DFT results

Within DFT-HSE06, BaAlIrO6 [P312] is found to have a calculated lowest direct bandgap of 1.28 eV.

IrScBa3O6 [R-3c] was studied in DFT-HSE06, where its calculated lowest direct bandgap equals 3.55 eV, its calculated band gap including spin-orbit coupling equals 3.38 eV and its calculated lowest direct bandgap including spin-orbit interaction equals 3.44 eV.